Computed values

Pb5Zr4TiO15 (space group Cm), O vacancy, site 4b at 0.16 0.24 0.12; r²SCAN with HSE06 band edges (remark: further charges may be stable); zero-phonon line energy E$_{ZPL}$ for capture of a hole by the defect with charge 0 2.90 eV; reorganization energy for hole capture by the q = 0 defect 0.78 eV; ⟨ħω⟩ (h⁺ capture, initial q = 0) 47 meV; classical energy barrier for hole capture by multiphonon emission at charge 0 1.46 eV; emission peak energy for radiative hole capture in charge state 0 2.13 eV; luminescence band width at 300 K for capture of a hole by the defect with charge 0 0.53 eV
SrGe$_{0.5}$Si$_{0.5}$O$_{3}$ (space group C2/c, #15), substitutionally disordered alloy; DFT (r2SCAN); cell volume per atom 15 Å^3/atom
ZnB3O4(OH)3 (space group P21/c), (010) surface, ending in B over OH, from the bulk band edges; DFT (r2SCAN); CBM depth below vacuum 1.7 eV
hexagonal tungsten mononitride (space group P$\bar{6}$m2, #187), N–W antisite pair, charge: 0; DFT (r2SCAN) (remark: ends as another defect, in which an exchanged atom lies far from the site that it was given); site-exchange energy for two neighboring atoms 4.50 eV